Ta substituting for Si at the Σ11 (113)[1-10] symmetric tilt grain boundary in fluorite CoSi2, one solute atom per 0.94 nm² by RPBE (remark: not checked against measurements) → minimum segregation energy over all sites, relative to a substitutional site in bulk CoSi₂ (negative if bound) -0.49 eV